r²SCAN+rVV10 gives Sn-substituted Hf₀.₅Zr₀.₅O₂ with the tetragonal P42/nmc structure and an Sn cation fraction of 6.25% (clamped to the polar phase's (001) plane at 0% biaxial strain, in its own lowest orientation, one quasi-random Hf15Zr15Sn2O64 cell) an effective coordination number around Sn of 5.6, an average first-shell bond length of Sn of 2.058 Å, an effective coordination number around Hf of 6.2, an average first-shell bond length of Hf of 2.122 Å, an effective coordination number around Zr of 6.4 and an average first-shell bond length of Zr of 2.144 Å.
HSE06 on r²SCAN+rVV10 geometries gives a slab model of the orthorhombic Pca21 Hf₀.₅Zr₀.₅O₂ (011) surface (free-standing, 6 cation layers) (polar axis c, Hf and Zr in alternate planes, with 1 × (F⁻ added on the positive face and O replaced by F on the negative face) per 37 Å² cell) (remark: not checked against measurements) a specific surface energy (mean of both faces, relative to the crystal and free HF and H2O at 0 K) of 0.87 J/m², an excess energy over the bulk monoclinic (P21/c) polymorph and free HF and H₂O molecules at 0 K of 405.0 meV per cation, a bulk energy of the parent phase with respect to monoclinic P21/c bulk of 66.5 meV per cation, a formation energy per surface charge pair from the bare film and HF, with H₂O as byproduct (negative values are favorable) of -4.004 eV, a vacuum level step across the film (positive-polarization side minus negative-polarization side) of 2.03 eV and an ionization energy shift with respect to the bare film (referenced to the bulk band edge, average of both faces) of 0.73 eV.
r²SCAN gives the oxygen vacancy after N addition in the near-interface region of Al₂O₃ (amorphous) on In₂O₃(001) (bixbyite) (7.3 Å into the bixbyite In2O3 from interface 1) (remark: one site in one model; includes a wider rearrangement of the stack; the same calculation in HSE06 missed its lab check) a charge-transition level (+3/+2) above the valence band edge of bixbyite In₂O₃ of 0.32 eV.
ωB97X-D3(BJ) gives gaseous InH3(NMe3)⁻ (doublet, in loosely held pieces, anion of: trihydrido(trimethylamine)indium) (remark: the ion is at best metastable) a zero-point energy EZP of 3.727 eV.
r²SCAN-D4//ωB97X-D3(BJ) predicts that the gas-phase ion-pair formation e⁻ + i-C3F7OCH3 → i-C3F7⁻ + OCH3⁺ (rearranged) + e⁻ (parent molecule: heptafluoroisopropyl methyl ether) (remark: not checked against measurements) has a thermodynamic energy threshold E_thr at 0 K of 8.65 eV.
HSE06 ΔSCF on r²SCAN+rVV10 geometries gives a surface O atom (bonded to H and 2 Al; donating an H bond to O; 2.5 Å below the adsorbate-free surface's top heavy atom) beside intact adsorbed TaF5 on a-Al₂O₃ functionalized with OH at 7.2 groups/nm² (coverage 0.90 per nm²) (remark: its lab check passed, but had no case like this; one small patch, and a learned potential made the glass; the surface is metastable, as it has a lower form; a bond of the surface opens) an O 1s core ionization energy (relative to the vacuum level of the surface with no adsorbate, calibrated using one experimental peak) of 538.22 eV and an O 1s CLS relative to the substrate component of 2.23 eV.
r²SCAN-D4//ωB97X-D3(BJ) gives the gas-phase dissociative electron attachment e⁻ + SiF3(dmp) → SiF2(dmp)⁻ (rearranged) + F (dmp: 3-dimethylaminopropyl) (remark: not checked against measurements) a thermodynamic energy threshold E_thr at 0 K of 5.60 eV.
transition-state theory on rev-vdW-DF2//r²SCAN+rVV10 gives the reaction Ru(tmm)(CO)3 → Ru(tmm)(CO)2* + CO* (Ru(tmm)(CO)3 = tricarbonyl(trimethylenemethane)ruthenium) at a full inhibitor layer of acetic acid (bound by AcOH → C2H3O2* + ½ H2; 6.8 per nm²), less one molecule per cell, on Co (0001), bare (1.47 nm² cell, gas at 10 Pa) (remark: not checked against measurements; from a constrained structure, not a true saddle; the inhibitors move aside, over an unknown barrier; the top may be a constrained point on the way into the layer; with estimated vibrations) a log10 of the first-order rate constant for reaction of the adsorbed species, in s⁻¹, at 250 °C of -9.5.
r²SCAN-D4//ωB97X-D3(BJ) predicts that gaseous SiCl2(OtBu) (name: (tert-butoxo)dichlorosilicon) (remark: not checked against measurements) has a vertical ionization energy of 8.29 eV, an IP_ad of 7.04 eV, a vertical electron affinity of 1.09 eV, an electron affinity E(optimized neutral) − E(optimized anion) of 2.20 eV and an anion VDE of 3.14 eV.
ωB97M-V/C-PCM//B3LYP-D4 gives the aqueous oxidation of the Si-Si bond of SiH3-SiH3 (a cluster model of silicon) by H2O2 with HF (3 further explicit waters, etchant at 1 mol/L, its parts already together, one-step oxidation) (remark: this method missed its lab check; the change with temperature is unreliable) a log10 k (Eyring, per bond, k in s⁻¹, 80 °C, 1 M preassociated etchant) of -9.6.
ωB97M-V//ωB97X-D3(BJ) predicts that the gas-phase dissociative electron attachment e⁻ + MoEtCl4 → MoEtCl3 + Cl⁻ (remark: not checked against measurements) has a thermodynamic energy threshold E_thr at 0 K of -1.53 eV.
r²SCAN+rVV10 predicts that the etch step HCl(g) → Cl (held as an anion, near the surface but with no covalent bond to it) + H (on 1 O) (HCl splitting its H-Cl bond, starting over Ga and O) on amorphous InGaZnO4 with 6.9 OH per nm² (1.16 nm² cell) (remark: one patch of a glass that a learned potential made; the surface is metastable, as it has a lower form) has a reaction ZPE change, ΔZPE_rxn (product minus separated reactants) of 0.14 eV.
r²SCAN on r²SCAN+rVV10 geometries gives a surface Al atom (bonded to 6 Ru and 4 Al, and to Cl and P of the adsorbate; level with the adsorbate-free surface's top heavy atom; one of 2 alike) beside reacted PCl3 (split into P (on Al and Ru) and 3 × Cl (on Al and Ru)) on bare RuAl(110) (coverage 1.00 per nm²) (remark: other products may be lower) an initial-state Bader charge of Al (no core hole) of 2.05 e and a Bader charge on Al in the core-hole state, including the charge of the hole of 0.78 e.
PBEsol ΔSCF on r²SCAN geometries predicts that the H–vacancy complex (Hᵢ–V_C) in 4H-silicon carbide (P6₃mc) (4H polytype, charge -1, on the C site with 4 Si at 1.89 Å, atom: Si with 3 C at 1.90 to 1.99 Å and 1 Si at 2.61 Å, 1.7 Å from the defect) (remark: such values missed their lab check; the frozen core may make Si's shifts 10 to 20% too large) has a ΔEB(Si 2p) relative to the same site in the perfect lattice of -0.69 eV and a Si 2p core-level binding energy shift relative to the average over Si sites in the perfect crystal of -0.67 eV.
rev-vdW-DF2 predicts that the surface reaction Al(CH₃CH(CH₂)CH₃)F(ads) → Al(CH₃CH(CH₂)CH₃)(ads) + F(ads) on RhAl(110) with Al/Rh termination (remark: this method puts whole depositions too far uphill) has a ΔE_rxn (species adsorbed separately) of 0.70 eV.
r²SCAN+rVV10//PBE0-D3(BJ) gives the gas-phase reaction BH2I → BHI + H (remark: not checked against measurements) a ΔH_rxn at 298 K of 411.3 kJ/mol.